Simulation summary

formula; method; energy from the start [eV]
Si: the Si(001) surface with 3 Cl added and 2 Si removed, structure 942c84; PBEsol; -0.28